Calculated properties

## zirconia (ZrO2) (Pca21, #29), polar orthorhombic, axes b < c < a, shear on the (001) plane along [010], other stress components relaxed
DFT (r2SCAN) results
remark: not checked against measurements; the crystal gives way abruptly
engineering shear strain γ at the ideal shear strength: 9.6 %